| Formula | Case | Functional | Remark | Result |
|---|---|---|---|---|
| P solute at the Σ7(213̄0)[0001] STGB in hcp Ru | area per solute atom of 0.61 nm² | RPBE | the same calculation in r2SCAN missed its lab check | segregation energy at the preferred site with respect to the substitutional position in bulk Ru (negative = exothermic) -2.04 eV |
| Ti at the coincidence interface of Ru(0001) with Ti-terminated TiN(111) | one solute atom per 1.01 nm², matched at 16:13 surface cells, rotated by 13.9°, TiN strained by 0.3% and 0.3% | DFT (r2SCAN) | not checked against measurements; an idealized interface, with no sites tried inside the TiN | segregation energy at the preferred site with respect to the substitutional position in bulk Ru (negative = exothermic) -0.21 eV |
| phosphorus at the coincidence-lattice interface between Ru(0001) and the O-terminated (0001) face of α-quartz SiO₂ | most stable interstitial site, one solute atom per 0.82 nm², matched at 13:4 surface cells, rotated by 13.9°, SiO₂ strained by -0.9% and -0.9% | DFT (r2SCAN) | not checked against measurements; an idealized interface, with no sites tried inside the SiO2 | segregation energy from substitutional solution in bulk ruthenium (negative when the solute is bound) -2.22 eV |
| Si at the coincidence interface of Ru(0001) with bcc Ta(110) | substituting on the most open Ru site, one solute atom per 0.76 nm², matched at 6:5 surface cells, rotated by 19.5°, Ta strained by 0.2% and -1.8% | DFT (r2SCAN) | not checked against measurements; an idealized interface, with no sites tried inside the Ta | segregation energy from substitutional solution in bulk ruthenium (negative when the solute is bound) -0.43 eV |